Calculated properties

gas-phase reaction Ir(Me-amd)(cod) → Ir(Me-amd) + cod, Me-amd: N,N'-dimethylacetamidinato, cod: 1,5-cyclooctadiene | PBE0-D3(BJ) | shortest Ir-C distance to the leaving ligand in the reactant 2.086 Å | longest Ir-C bond length to the leaving ligand in the reactant 2.105 Å | total Mayer-Wiberg bond order to the leaving ligand 2.31 | Bader fragment charge of the leaving ligand before dissociation -0.26 e | electronic dissociation energy to unrelaxed fragments 653 kJ mol⁻¹